Simulation summary

V$_{15}$IrIn$_{15}$AsO$_{64}$ [P1] by r2SCAN with spin-orbit coupling -> overall single-axis fraction of the VBM spin texture (r2SCAN) 89 %, CBM spin splitting (r2SCAN) 8 meV, valley splitting energy at the top of the valence band with the r2SCAN meta-GGA 0.000 meV
ordered In$_{0.5}$Ga$_{0.5}$As [Pmc2$_1$] by r2SCAN with spin-orbit coupling -> overall single-axis fraction of the VBM spin texture (r2SCAN) 79 %, CBM spin splitting (r2SCAN) 0.000 meV, CBM k-linear spin-splitting strength (r2SCAN+SOC) 0.32 eV Å, Rashba contribution to the spin texture at the conduction band edge (r2SCAN) 97 %, single-axis share of the spin texture at the conduction band minimum in r²SCAN 68 %, overall weight of one spin axis in the CB-edge spin texture with the r2SCAN meta-GGA 67 %